Simulation summary

Crystal & Space group & Method & Result \\
\hline
trigonal Cs$_{3}$F$_{2}$Cl & No. 164 & SevenNet-0+D3(BJ) (machine-learned potential) & bulk elastic modulus 19 GPa \\
rhombohedral TiNbC$_{2}$ & No. 160 & vdW-DF3-opt2 & DOS within ~0.2 eV of E$_{F}$ 0.477 states/eV per atom; avg. Fermi velocity v$_{F}$ 3.193 10⁵ m/s \\